Computed values

B3LYP-D4/C-PCM predicts that the first transition state in the aqueous cleavage of the Si-O bond of Si(OH)3-OAl(OH)2(H2O) (a cluster model of a silicate of Al) by OH⁻ (3 further explicit waters, etchant at 1 mol/L, associative path; at this point: Si-O forms and 2 H transfers) has a length of the Si–O bond to the leaving group of 1.690 Å, a modulus of the imaginary frequency ωi of 240 cm-1, a forming Si–O bond distance of 1.841 Å and an angle between the incoming and leaving groups at the reaction center of 91 deg.
B3LYP-D4/C-PCM gives the second transition state in the aqueous cleavage of the Si-O bond of Si(OH)2-O in the ring Si(OH)2O(SiH2O)4 (a cluster model of SiO2) by acid hydrolysis with H3O⁺ (3 further explicit waters, etchant at 1 mol/L, associative path; at this point: H transfer) a length of the Si–O bond to the leaving group of 1.849 Å and a modulus of the imaginary frequency ωi of 462 cm-1.
B3LYP-D4/C-PCM predicts that the second transition state in the aqueous cleavage of the Si-O bond of SiH(OH)2-OSiH3 (a cluster model of hydrogen silsesquioxane) by HF with H3O⁺ (3 further explicit waters, etchant at 1 mol/L, its parts already together, associative path; at this point: H transfer) has a length of the Si–O bond to the leaving group of 1.841 Å and a modulus of the imaginary frequency ωi of 272 cm-1.
ωB97X-D3(BJ) gives the reactant complex of the gas-phase reaction Al(CH3CH(CH3)O)(CH3)2 + cyclo[OSiH2OSiH2] → Al(OSiH2OSiH2OCH(CH3)2)(CH3)2 (singlet; second reactant: a molecular model of a siloxane ring of two Si; surface modeled: silica) a distance between the Si and O atoms that become bonded in the reaction of 1.73 Å and a Mayer bond order (MBO) of the Si–O bond created during the reaction of 0.79.
B3LYP-D4/C-PCM gives the second transition state in the aqueous cleavage of the Si-O bond of Si(OH)2F-OH by F⁻ (3 further explicit waters, etchant at 1 mol/L, associative path; at this point: Si-O breaks and H transfer) a length of the Si–O bond to the leaving group of 2.279 Å and a modulus of the imaginary frequency ωi of 130 cm-1.
B3LYP-D4/C-PCM predicts that the second transition state in the aqueous cleavage of the Si-O bond of Si(OH)3-OSi(OH)3 (a cluster model of SiO2) by F⁻ with NH4⁺ (3 further explicit waters, etchant at 1 mol/L, its parts already together, associative path; at this point: Si-O breaks) has a length of the Si–O bond to the leaving group of 2.338 Å and a modulus of the imaginary frequency ωi of 116 cm-1.
B3LYP-D4/C-PCM predicts that the first intermediate in the aqueous cleavage of the Si-O bond of SiF3-OSi(OH)3 (a cluster model of SiO2) by HF with acetic acid (3 further explicit waters, etchant at 1 mol/L, its parts already together, associative path; at this point: adduct) has a length of the Si–O bond to the leaving group of 1.641 Å.
B3LYP-D4/C-PCM predicts that the first intermediate in the aqueous cleavage of the Si-O bond of Si(OSiH3)3-OSiH3 (a cluster model of SiO2) by HF with H3O⁺ (3 further explicit waters, etchant at 1 mol/L, its parts already together, associative path; at this point: adduct) has a length of the Si–O bond to the leaving group of 1.774 Å, a new-bond length d(Si–F) of 1.750 Å and an entering group–reaction centre–leaving group bond angle of 179 deg.
B3LYP-D4/C-PCM gives the second intermediate in the aqueous cleavage of the Si-O bond of Si(OSiH3)3-OSiH3 (a cluster model of SiO2) by acid hydrolysis with H3O⁺ (3 further explicit waters, etchant at 1 mol/L, associative path; at this point: adduct) a length of the Si–O bond to the leaving group of 1.969 Å.
B3LYP-D4/C-PCM predicts that the first transition state in the aqueous cleavage of the Si-O bond of Si(OH)3-OH by HF2⁻ with NH4⁺ (3 further explicit waters, etchant at 1 mol/L, its parts already together, associative path; at this point: Si-F forms and H transfer) has a length of the Si–O bond to the leaving group of 1.657 Å, a modulus of the imaginary frequency ωi of 194 cm-1, a forming Si–F bond distance of 2.232 Å and an angle between the incoming and leaving groups at the reaction center of 81 deg.
B3LYP-D4/C-PCM predicts that the fifth transition state in the aqueous cleavage of the Si-O bond of SiF3-OSi(OH)3 (a cluster model of SiO2) by HO2⁻ (keeping its O-O bond) (3 further explicit waters, etchant at 1 mol/L, associative path; at this point: H transfer) (remark: the vibrations don't confirm a saddle) has a length of the Si–O bond to the leaving group of 1.830 Å.
B3LYP-D4/C-PCM gives the first transition state for HF-assisted hydrolysis of the Si–O bond in SiF₃-OSiH₃ (SiO₂ cluster model) in aqueous solution (3 further explicit waters, etchant at 1 mol/L, associative path; at this point: Si-O forms) a length of the Si–O bond to the leaving group of 1.583 Å, a modulus of the imaginary frequency ωi of 49 cm-1, a forming Si–O bond distance of 2.531 Å and an angle between the incoming and leaving groups at the reaction center of 78 deg.